First-principles data

Crystal & Symmetry & Case & Method & Remark & Result \\
\hline
atomic O adsorbed on Ru(10-15) precovered with 1.2 dmpd per nm² & - & 1.69 nm² cell, dmpd: 2,4-dimethylpentadienyl & optB88-vdW//rev-vdW-DF2 & the same calculation in rev-vdW-DF2 missed its lab check on clean surfaces; the clean surface's cell may differ in width & E$_{ads}$ − E$_{ads}$(clean surface), positive if weaker -0.04 eV \\
Cu$_{2}$O(111) (clean surface) & - & O atom (bonded to C; accepting an H bond from O) of intact adsorbed hexafluoroacetylacetone (enol), coverage 0.81 per nm² & r2SCAN on r2SCAN+rVV10 geometries & another termination may be more stable; the surface is metastable, as it has a lower form; includes a rearrangement of the slab; at best metastable, as a reacted form is lower & atoms-in-molecules (AIM) charge on O in the ground state -1.16 e \\
Mo$_{3}$Al & Pm$\bar{3}$n & free-standing 1.42 nm thick (100) film, 11 atomic layers, both faces Al/Mo-terminated, 300 K, current along the less conductive in-plane <100> axis & r²SCAN & not checked against measurements & ballistic conductance per unit width at E − E$_{F}$ = -0.2 eV 9.22 G₀/nm; ballistic conductance per unit width at E − E$_{F}$ = -0.1 eV 10.1 G₀/nm; ballistic conductance per unit width at E − E$_{F}$ = +0.1 eV 10.5 G₀/nm; ballistic conductance per unit width at E − E$_{F}$ = +0.2 eV 11.3 G₀/nm \\
monoclinic hafnium(IV) oxide & - & scandium–tungsten complex ($\mathrm{Sc_{Hf}}$–$\mathrm{W_{Hf}}$), charge -1, spin 1, about C1 symmetry, nucleus: O with 3 Hf at 2.13 to 2.26 Å and 1 W at 2.16 Å, 2.16 Å from the atom with the most spin & HSE & - & Fermi contact hyperfine coupling a$_{iso}$ of ¹⁷O -0.17 MHz; ¹⁷O anisotropic HFCC A$_{aniso}$ (A∥ = A$_{iso}$ + 2A_aniso) -2.48 MHz; ¹⁷O quadrupole coupling constant -1.78 MHz; asymmetry parameter η 0.43; spin density integrated over the atom's Voronoi cell 0.054 electrons; site-projected net spin of p character (PAW sphere) 0.011 electrons \\
cubic Y2O3 & Ia-3 & Al on Y's site next to N on O's site, charge +2, spin 1/2, on the Y site with 6 O at a mean 2.28 Å, about C1 symmetry, nucleus: O with 4 Y at 2.24 to 2.34 Å, 3.07 Å from the atom with the most spin & r2SCAN on HSE06 geometries & in a test radical the isotropic part was over 25% off the all-electron value & Fermi contact hyperfine coupling a$_{iso}$ of ¹⁷O -3.28 MHz; ¹⁷O anisotropic HFCC A$_{aniso}$ (A∥ = A$_{iso}$ + 2A_aniso) -2.05 MHz \\
a 4-atom Ir cluster on bare monoclinic ZrO2(-111) & - & lowest heaped or upright form & r2SCAN+rVV10 & - & smallest Ir-Ir separation within the cluster 2.39 angstrom; shortest bond length to surface O 2.10 angstrom; overall charge state of the cluster from Bader charge analysis -0.02 e; net spin magnetisation of the cluster by Hirshfeld partitioning 1.7 Bohr magnetons; cluster–support adhesion energy, E$_{adh}$ (gas-phase cluster fixed in the adsorbed geometry as reference, positive for binding) 8.01 eV \\
SiCl$_{4}$ on Ni/Si-terminated NiSi(111) with 1.9 dmap nm⁻² preadsorbed & - & 1.54 nm² cell, dmap: 1-dimethylamino-2-propoxide & r2SCAN+rVV10//rev-vdW-DF2 & the same calculation in rev-vdW-DF2 missed its lab check on clean surfaces; the layer has a lower arrangement that the search missed; the clean surface's cell may differ in width & E$_{ads}$ − E$_{ads}$(clean surface), positive if weaker -0.03 eV \\
a-Ga$_{2}$O$_{3}$ & - & O atom (bonded to 3 Ga; 3.14 Å from the defect) at interstitial H (charge -1; as a hydroxyl; nearest metals Ga at 2.4 Å, Ga at 2.4 Å, Ga at 2.5 Å, Ga at 3.0 Å and Ga at 3.2 Å) & r²SCAN & not checked against measurements; a learned potential made the glass; metals trap two of the electrons; without the cell's charged background, about 0.2 eV higher per unit of positive charge; with the core hole its sign may differ & O 1s binding energy shift in the initial-state approximation, relative to the O mean in the pristine film -0.04 eV; initial-state O 1s core-level binding energy shift relative to the same atom in the defect-free structure 0.04 eV \\